Calculated properties

the gas-phase dissociative electron attachment e⁻ + Hf(SiH3)Cl3 → HfCl3 + SiH3⁻ by CCSD(T)//ωB97X-D3(BJ) (remark: not checked against measurements) => thermochemical threshold energy at 0 K 1.27 eV
the gas-phase dissociative electron attachment e⁻ + Ta(SH)2 → Ta(SH) + SH⁻ by r²SCAN-D4//ωB97X-D3(BJ) (remark: not checked against measurements; a ground state's spin is unsure) => thermochemical threshold energy at 0 K 1.81 eV
gas-phase dissociative electron attachment e⁻ + tBuNH2 → (CH3)2CNH2⁻ + CH3, parent molecule: tert-butylamine by r²SCAN-D4//ωB97X-D3(BJ) (remark: not checked against measurements) => thermochemical threshold energy at 0 K 3.40 eV
the gas-phase dissociative electron attachment e⁻ + OsOCl3 → OsOCl2 + Cl⁻ by CCSD(T)//ωB97X-D3(BJ) (remark: not checked against measurements; some of this molecule's thresholds have a large triples correction) => thermochemical threshold energy at 0 K -1.12 eV
electron-attachment-induced fragmentation of vapor-phase Ge(O)H into GeO⁻ and neutral H by B2GP-PLYP-D3(BJ)//ωB97X-D3(BJ) (remark: not checked against measurements) => thermochemical threshold energy at 0 K 0.23 eV
the gas-phase ion-pair formation e⁻ + CF3OCF3 → CF3OCF2⁺ + F⁻ + e⁻, parent molecule: bis(trifluoromethyl) ether by CCSD(T)//ωB97X-D3(BJ) (remark: not checked against measurements) => thermochemical threshold energy at 0 K 10.21 eV
dissociative electron attachment to gas-phase SbBr producing Sb⁻ and Br by B2GP-PLYP-D3(BJ)//ωB97X-D3(BJ) (remark: not checked against measurements) => thermochemical threshold energy at 0 K 1.64 eV
dissociative (e,2e) reaction of gas-phase CI yielding C⁺ and atomic I by PBE0-D3(BJ)//ωB97X-D3(BJ) (remark: not checked against measurements) => thermochemical threshold energy at 0 K 14.38 eV